First-principles data

Q: What does LAK on r2SCAN geometries give for an O atom (bonded to 2 In and 1 Ga; 2.57 Å from the defect) at an O vacancy (charge 0; the missing O was bonded to 3 In and 1 Zn; nearest metals In at 1.4 Å, In at 2.0 Å, In at 2.7 Å, Zn at 2.7 Å and Ga at 3.1 Å) in non-crystalline InGaZnO₄ formed by cooling at 3 kelvin per picosecond (remark: such values missed their lab check; a learned potential made the glass; it may ionize in a larger cell; the sign means little, as η is near 1)?
A: The quadrupole coupling C_Q of ¹⁷O is -4.36 MHz.

Q: What does LAK on r2SCAN geometries give for an O atom (bonded to 2 Ga and 2 Zn; 2.66 Å from the defect) at an O vacancy holding one H (charge -1; as H on metal; the missing O was bonded to 3 Ga; nearest metals Ga at 1.8 Å, Ga at 2.0 Å, Ga at 2.3 Å, In at 2.8 Å and Ga at 2.9 Å) in amorphous In-Ga-Zn oxide (In:Ga:Zn = 1:4:1) (remark: such values missed their lab check; a learned potential made the glass; metals trap two of the electrons, and in HSE06 such forms are almost never as stable as charge +1; includes a lasting rearrangement of the glass)?
A: The quadrupole coupling C_Q of ¹⁷O is -3.22 MHz.

Task: estimate the HSE06 on r2SCAN geometries result for an O atom (bonded to 2 In and 1 Ga; 3.65 Å from the defect) at interstitial H (charge -1; as H on metal; nearest metals Ga at 1.7 Å, In at 2.1 Å, In at 2.4 Å, Zn at 2.8 Å and In at 3.0 Å) in amorphous 1:2:1 indium-gallium-zinc oxide (remark: such values missed their lab check; a learned potential made the glass; usually not the lowest form at this charge; includes a lasting rearrangement of the glass).
Answer: quadrupole coupling C_Q of ¹⁷O 4.93 MHz

Q: What does HSE06 on r2SCAN geometries give for an O atom (bonded to 3 In and 1 Ga at 1.97 to 2.60 Å) in amorphous 2:1:2 indium-gallium-zinc oxide (pristine, quenched model 3) (remark: such values missed their lab check; a learned potential made the glass)?
A: The quadrupole coupling C_Q of ¹⁷O is 3.97 MHz.

Task: estimate the HSE06 on r2SCAN geometries result for an O atom (bonded to 1 In and 3 Zn at 2.04 to 2.12 Å) in amorphous 5:1:3 indium-gallium-zinc oxide (pristine, quenched model 3) (remark: such values missed their lab check; a learned potential made the glass).
Answer: quadrupole coupling C_Q of ¹⁷O 2.26 MHz

Task: estimate the LAK on r2SCAN geometries result for an O atom (bonded to 2 Ga and 1 Zn; 3.18 Å from the defect) at an O vacancy (charge 0; the missing O was bonded to 2 Ga and 2 Zn; nearest metals Ga at 1.4 Å, Ga at 1.6 Å, Zn at 2.3 Å, Zn at 2.8 Å and Zn at 2.9 Å) in amorphous gallium zinc oxide with an atomic Ga:Zn ratio of 1:1 (remark: such values missed their lab check; a learned potential made the glass).
Answer: quadrupole coupling C_Q of ¹⁷O 4.65 MHz

Task: estimate the r2SCAN result for an O atom (bonded to 3 Ga; 3.54 Å from the defect) at an O vacancy (charge 0; the missing O was bonded to 3 Ga; nearest metals Ga at 1.4 Å, Ga at 1.6 Å, Ga at 2.1 Å, Ga at 3.0 Å and Ga at 3.4 Å) in Ga₂O₃ (amorphous) (remark: such values missed their lab check; a learned potential made the glass).
Answer: quadrupole coupling C_Q of ¹⁷O 4.65 MHz and field-gradient asymmetry η 0.20

Q: What does r2SCAN give for an O atom (bonded to 2 In and 1 Ga; 3.18 Å from the defect) at an O vacancy holding one H (charge -1; as H on metal; the missing O was bonded to 3 In and 1 Zn; nearest metals In at 1.9 Å, In at 2.2 Å, In at 2.2 Å, In at 2.4 Å and Zn at 2.9 Å) in amorphous 4:2:3 indium-gallium-zinc oxide (remark: such values missed their lab check; a learned potential made the glass; it may ionize in a larger cell; metals trap two of the electrons, and in HSE06 such forms are almost never as stable as charge +1)?
A: The quadrupole coupling C_Q of ¹⁷O is 4.00 MHz and the field-gradient asymmetry η is 0.73.

Task: estimate the r2SCAN with semicore states result for an O atom (bonded to 2 In and 2 Zn at 1.94 to 2.22 Å) in amorphous 3:1:2 indium-gallium-zinc oxide (pristine, quenched model 5) (remark: such values missed their lab check; a learned potential made the glass).
Answer: quadrupole coupling C_Q of ¹⁷O 3.36 MHz

Q: What does r2SCAN give for an O atom (bonded to 4 In; 2.14 Å from the defect) at interstitial H (charge -1; as H on metal; nearest metals Ga at 1.5 Å, In at 2.3 Å, In at 2.5 Å, In at 3.3 Å and Ga at 3.4 Å) in amorphous indium gallium oxide with an atomic In:Ga ratio of 3:1 (remark: such values missed their lab check; a learned potential made the glass; usually not the lowest form at this charge; includes a lasting rearrangement of the glass)?
A: The quadrupole coupling C_Q of ¹⁷O is -2.58 MHz and the field-gradient asymmetry η is 0.65.

Q: What does r2SCAN give for an O atom (bonded to 1 In, 1 Ga and 1 Zn; 2.78 Å from the defect) at an O vacancy holding two H (charge 0; as two H on metals; the missing O was bonded to 2 Ga and 1 Zn; nearest metals Ga at 1.9 Å, Ga at 2.0 Å, Zn at 2.2 Å, Ga at 3.1 Å and Ga at 3.2 Å) in amorphous In-Ga-Zn oxide (In:Ga:Zn = 1:3:2) (remark: such values missed their lab check; a learned potential made the glass)?
A: The quadrupole coupling C_Q of ¹⁷O is 4.67 MHz and the field-gradient asymmetry η is 0.75.

Task: estimate the HSE06 on r2SCAN geometries result for an O atom (bonded to 2 Ga and 1 Zn; 3.14 Å from the defect) at an O vacancy holding one H (charge +1; as H on metal; the missing O was bonded to 1 In and 2 Ga; nearest metals Ga at 2.0 Å, In at 2.0 Å, Ga at 2.4 Å, Ga at 3.5 Å and Zn at 3.5 Å) in amorphous 2:3:1 indium-gallium-zinc oxide (remark: such values missed their lab check; a learned potential made the glass).
Answer: quadrupole coupling C_Q of ¹⁷O 5.75 MHz

Task: estimate the r2SCAN result for an O atom (bonded to 4 In; 2.69 Å from the defect) at an O vacancy holding one H (charge -1; as H on metal; the missing O was bonded to 1 In, 1 Ga and 1 Zn; nearest metals Zn at 1.9 Å, In at 2.2 Å, Ga at 2.4 Å, Ga at 3.0 Å and Ga at 3.4 Å) in amorphous 2:1:1 indium-gallium-zinc oxide (remark: such values missed their lab check; a learned potential made the glass; metals trap two of the electrons, and in HSE06 such forms are almost never as stable as charge +1; includes a lasting rearrangement of the glass).
Answer: quadrupole coupling C_Q of ¹⁷O 2.12 MHz and field-gradient asymmetry η 0.49

Q: What does HSE06 on r2SCAN geometries give for an O atom (bonded to 3 In and 1 Ga; 3.07 Å from the defect) at an O vacancy (charge 0; the missing O was bonded to 1 In and 2 Ga; nearest metals Ga at 2.0 Å, In at 2.1 Å, Ga at 2.3 Å, In at 2.4 Å and In at 3.2 Å) in amorphous indium gallium oxide with an atomic In:Ga ratio of 2:1 (remark: such values missed their lab check; a learned potential made the glass)?
A: The quadrupole coupling C_Q of ¹⁷O is 2.37 MHz.

Task: estimate the r2SCAN result for an O atom (bonded to 3 In and 1 Zn at 1.94 to 2.28 Å) in amorphous In-Ga-Zn oxide (In:Ga:Zn = 4:1:1) (defect-free, quenched sample 3) (remark: such values missed their lab check; a learned potential made the glass).
Answer: quadrupole coupling C_Q of ¹⁷O 3.60 MHz and field-gradient asymmetry η 0.14

Task: estimate the r2SCAN result for an O atom (bonded to 1 In, 1 Ga and 1 Zn; 2.08 Å from the defect) at an O vacancy (charge +2; the missing O was bonded to 1 In, 1 Ga and 1 Zn; nearest metals Ga at 2.3 Å, Zn at 2.4 Å, In at 2.5 Å, Ga at 2.7 Å and Zn at 3.2 Å) in amorphous 1:3:6 indium-gallium-zinc oxide (remark: such values missed their lab check; a learned potential made the glass).
Answer: quadrupole coupling C_Q of ¹⁷O 5.18 MHz and field-gradient asymmetry η 0.34